First-principles data

## reactant complex of the gas-phase oxidative addition Rh(EtCp)(CO) + HF → RhH(EtCp)F(CO), singlet
ωB97X-D3(BJ) results
F-H distance (bond that the reaction breaks): 0.94 Å
F-H Mayer bond order (bond that the reaction breaks): 0.92
Rh-F distance (bond that the reaction forms): 2.37 Å
Rh-F Mayer bond order (bond that the reaction forms): 0.17
Rh-H distance (bond that the reaction forms): 2.57 Å
Rh-H Mayer bond order (bond that the reaction forms): 0.00